Simulation summary

## the aqueous equilibrium [SnF2(H2O)] + F⁻ ⇌ [SnF3]⁻ + H2O
ωB97M-V/SMD//B3LYP-D4 with no outer waters results
remark: this method missed its lab check; the method's mean absolute error on like measurements is 8.1 log units
log₁₀ K_bind (25 °C): 16.7
standard Gibbs free energy change for the reaction at 25 °C: -95.2 kJ/mol

## the aqueous equilibrium [In(C2O4)2(H2O)2]⁻ + C2O4²⁻ ⇌ [In(C2O4)3]³⁻ + 2 H2O, ligand, in any protonation state: oxalate
ωB97M-V/SMD//B3LYP-D4 with no outer waters results
remark: this method missed its lab check; the method's mean absolute error on like measurements is 8.1 log units
log₁₀ K_bind (25 °C): 13.4
standard Gibbs free energy change for the reaction at 25 °C: -76.5 kJ/mol

## aqueous equilibrium [FeF3(H2O)2]⁻ + F⁻ ⇌ [FeF4]²⁻ + 2 H2O
ωB97M-V/SMD//B3LYP-D4 with no outer waters results
remark: this method missed its lab check; the method's mean absolute error on like measurements is 8.1 log units
log₁₀ K_bind (25 °C): 8.9
standard Gibbs free energy change for the reaction at 25 °C: -50.8 kJ/mol

## reaction [Fe(H2O)6]³⁺ + H2P2O7²⁻ ⇌ [Fe(H2P2O7)(H2O)4]⁺ + 2 H2O in aqueous solution, ligand, in any protonation state: pyrophosphate
PBE0-D3(BJ)/SMD//B3LYP-D4 with 12 explicit outer waters results
remark: the same calculation in ωB97M-V/SMD missed its lab check; the method's mean absolute error on like measurements is 2.2 log units
log₁₀ K_bind (25 °C): 7.8

## aqueous equilibrium [In(H2O)6]³⁺ + CN⁻ ⇌ [In(CN)(H2O)6]²⁺, ligand, in any protonation state: cyanide
ωB97M-V/SMD//B3LYP-D4 with no outer waters results
remark: this method missed its lab check; the method's mean absolute error on like measurements is 8.1 log units
log₁₀ K_bind (25 °C): 12.4
standard Gibbs free energy change for the reaction at 25 °C: -70.6 kJ/mol

## aqueous complexation reaction [Y(H2O)8]³⁺ + SO4²⁻ = [Y(SO4)(H2O)7]⁺ + H2O, ligand, in any protonation state: sulfate
ωB97M-V/C-PCM//B3LYP-D4 with no outer waters results
remark: the same calculation in ωB97M-V/SMD missed its lab check
log₁₀ K_bind (25 °C): 20.7

## [CoF4(H2O)2]⁻ + F⁻ = [CoF5(H2O)]²⁻ + H2O (aqueous)
r²SCAN-D4/SMD//B3LYP-D4 with 12 explicit outer waters results
remark: the same calculation in ωB97M-V/SMD missed its lab check; the method's mean absolute error on like measurements is 1.9 log units; a species may have a lower form
log₁₀ K_bind (25 °C): -2.9

## aqueous equilibrium [In(SO4)(H2O)5]⁺ + SO4²⁻ ⇌ [In(SO4)2(H2O)4]⁻ + H2O, ligand, in any protonation state: sulfate
LC-ωPBE-D3(BJ)/SMD//B3LYP-D4 with no outer waters results
remark: the same calculation in ωB97M-V/SMD missed its lab check; the method's mean absolute error on like measurements is 8.8 log units
log₁₀ K_bind (25 °C): 12.8

## the aqueous equilibrium [Ag(H2O)5]⁺ + C5H7O2⁻ ⇌ [Ag(C5H7O2)(H2O)] + 4 H2O, ligand, in any protonation state: acetylacetonate
r²SCAN-D4/SMD//B3LYP-D4 with no outer waters results
remark: the same calculation in ωB97M-V/SMD missed its lab check; the method's mean absolute error on like measurements is 8.8 log units; a structure keeps a stray imaginary mode
log₁₀ K_bind (25 °C): 9.4

## reaction [Ag(H2O)5]⁺ + C2H7NO ⇌ [Ag(C2H7NO)(H2O)]⁺ + 4 H2O in water, ligand, in any protonation state: ethanolamine
ωB97M-V/SMD//B3LYP-D4 with no outer waters results
remark: this method missed its lab check; the method's mean absolute error on like measurements is 8.1 log units; a structure keeps a stray imaginary mode
log₁₀ K_bind (25 °C): 7.7
standard Gibbs free energy change for the reaction at 25 °C: -44.2 kJ/mol

## aqueous-phase complex formation equilibrium [In(H2O)6]³⁺ + C6H5O⁻ ⇄ [In(C6H5O)(H2O)5]²⁺ + H2O, ligand, in any protonation state: phenolate
ωB97M-V/SMD//B3LYP-D4 with no outer waters results
remark: this method missed its lab check; the method's mean absolute error on like measurements is 8.1 log units
log₁₀ K_bind (25 °C): 15.3
standard Gibbs free energy change for the reaction at 25 °C: -87.2 kJ/mol

## reaction of the [In(C3H2O4)(H2O)4]⁺ cation with the C3H2O4²⁻ dianion in water to produce [In(C3H2O4)2(H2O)2]⁻ plus 2 H2O, ligand, in any protonation state: malonate
ωB97M-V/C-PCM//B3LYP-D4 with no outer waters results
remark: the same calculation in ωB97M-V/SMD missed its lab check; a structure keeps a stray imaginary mode
log₁₀ K_bind (25 °C): 28.6

## the aqueous equilibrium [Ca(H2O)8]²⁺ + C5H7O2⁻ ⇌ [Ca(C5H7O2)(H2O)5]⁺ + 3 H2O, ligand, in any protonation state: acetylacetonate
r²SCAN-D4/SMD//B3LYP-D4 with 12 explicit outer waters results
remark: the same calculation in ωB97M-V/SMD missed its lab check; the method's mean absolute error on like measurements is 1.9 log units
log₁₀ K_bind (25 °C): 7.5

## coordination of the C6H5O7³⁻ ligand to [Co(H2O)6]²⁺ that forms [Co(C6H5O7)(H2O)3]⁻ and liberates 3 H2O under aqueous conditions, ligand, in any protonation state: citrate
r²SCAN-D4/SMD//B3LYP-D4 with 12 explicit outer waters results
remark: the same calculation in ωB97M-V/SMD missed its lab check; the method's mean absolute error on like measurements is 1.9 log units
log₁₀ K_bind (25 °C): 13.7

## binding of the NO3⁻ anion to [Pt(H2O)4]²⁺ yielding [Pt(NO3)(H2O)3]⁺ + H2O in water, ligand, in any protonation state: nitrate
r²SCAN-D4/SMD//B3LYP-D4 with 12 explicit outer waters results
remark: the same calculation in ωB97M-V/SMD missed its lab check; the method's mean absolute error on like measurements is 1.9 log units
log₁₀ K_bind (25 °C): 1.6

## [SnCl5(H2O)]⁻ + Cl⁻ = [SnCl6]²⁻ + H2O (aqueous)
ωB97M-V/SMD//B3LYP-D4 with 12 explicit outer waters results
remark: this method missed its lab check; the method's mean absolute error on like measurements is 1.8 log units
log₁₀ K_bind (25 °C): -3.2
standard Gibbs free energy change for the reaction at 25 °C: 18.5 kJ/mol

## the aqueous equilibrium [PbF(H2O)3]⁺ + F⁻ ⇌ [PbF2(H2O)] + 2 H2O
ωB97M-V/SMD//B3LYP-D4 with no outer waters results
remark: this method missed its lab check; the method's mean absolute error on like measurements is 8.1 log units
log₁₀ K_bind (25 °C): 14.5
standard Gibbs free energy change for the reaction at 25 °C: -82.9 kJ/mol

## the aqueous equilibrium [GaF3(H2O)3] + F⁻ ⇌ [GaF4(H2O)2]⁻ + H2O
PBE0-D3(BJ)/SMD//B3LYP-D4 with 12 explicit outer waters results
remark: the same calculation in ωB97M-V/SMD missed its lab check; the method's mean absolute error on like measurements is 2.2 log units
log₁₀ K_bind (25 °C): 1.9

## [Au(H2O)4]³⁺(aq) + C2H3N3(aq) ⇌ [Au(C2H3N3)(H2O)3]³⁺(aq) + H2O, ligand, in any protonation state: 1,2,4-triazole
r²SCAN-D4/SMD//B3LYP-D4 with no outer waters results
remark: the same calculation in ωB97M-V/SMD missed its lab check; the method's mean absolute error on like measurements is 8.8 log units
log₁₀ K_bind (25 °C): 16.0

## [Pd(H2O)4]^2+ + NH3 <=> [Pd(NH3)(H2O)3]^2+ + H2O (aqueous)
DLPNO-CCSD(T)/CBS//B3LYP-D4 plus ωB97M-V/SMD solvation with no outer waters results
remark: the same calculation in ωB97M-V/SMD missed its lab check; the method's mean absolute error on like measurements is 9.5 log units
log₁₀ K_bind (25 °C): 15.7

## complexation equilibrium [Zn(H2O)6]²⁺ + Br⁻ ⇌ [ZnBr(H2O)5]⁺ + H2O in water
LC-ωPBE-D3(BJ)/SMD//B3LYP-D4 with no outer waters results
remark: the same calculation in ωB97M-V/SMD missed its lab check; the method's mean absolute error on like measurements is 8.8 log units
log₁₀ K_bind (25 °C): 6.5

## displacement of H2O from neutral [RuF3(H2O)3] by F⁻ in water to give the [RuF4(H2O)2]⁻ anion
r²SCAN-D4/SMD//B3LYP-D4 with no outer waters results
remark: the same calculation in ωB97M-V/SMD missed its lab check; the method's mean absolute error on like measurements is 8.8 log units
log₁₀ K_bind (25 °C): 13.6

## coordination of the C6H5O7³⁻ ligand to [Cu(H2O)6]²⁺ that forms [Cu(C6H5O7)(H2O)3]⁻ and liberates 3 H2O under aqueous conditions, ligand, in any protonation state: citrate
ωB97M-V/C-PCM//B3LYP-D4 with no outer waters results
remark: the same calculation in ωB97M-V/SMD missed its lab check
log₁₀ K_bind (25 °C): 31.2

## aqueous equilibrium [Ce(H2O)9]⁴⁺ + HPO4²⁻ ⇌ [Ce(H2PO4)(OH)(H2O)6]²⁺ + 2 H2O, ligand, in any protonation state: phosphate
PBE0-D3(BJ)/SMD//B3LYP-D4 with no outer waters results
remark: the same calculation in ωB97M-V/SMD missed its lab check; the method's mean absolute error on like measurements is 8.8 log units
log₁₀ K_bind (25 °C): 32.9